First-principles data

rev-vdW-DF2 gives the surface reaction NCCN_ads → CCN_ads + N_ads on single-crystal Ir(111) a d(N–C) at the transition state for the bond being cleaved of 1.68 Å, a modulus of the imaginary harmonic frequency of the transition structure on a rigid slab of 472 cm-1, a q_ads(TS), net Bader charge of -0.93 e and a ZPE correction to Ea,fwd of -0.06 eV.